{"compound": "reactant complex of the gas-phase ligand exchange Ta((CH3)3CN)(N(CH3)2)3 + Al(CH3)3 → Ta((CH3)3CN)(N(CH3)2)2(CH3) + Al(N(CH3)2)(CH3)2", "system": "total electron spin 0", "method": "ωB97X-D3(BJ)", "Al–N separation for the bond created by the reaction [Å]": 2.03, "Al-N Mayer bond order (bond formed by the reaction)": 0.45}